We ran DD-PBE0 on HSE06 geometries on Al replacing Sn (AlSn) in rutile SnO2 (charge +1, spin 1, about C1 symmetry, nucleus: Sn with 6 O at 2.02 to 2.24 Å, 2.24 Å from the atom with the most spin) (remark: the isotropic part lacks core polarization) and found that its isotropic ¹¹⁹Sn hyperfine coupling a is 50.0 MHz and its axial ¹¹⁹Sn hyperfine coupling b (A∥ = a + 2b) is 2.74 MHz.